Task: estimate the r2SCAN result for Pd<sub>8</sub>SbTe<sub>2</sub> (space group C2/m, No. 12).
Answer: formation energy from the elements -0.33 eV/atom

Q: What does r2SCAN give for YPd<sub>2</sub>Sn (space group P6<sub>3</sub>/mmc, No. 194)?
A: The unit-cell parameter a is 4.559 Å and the cell parameter along the c axis is 8.950 Å.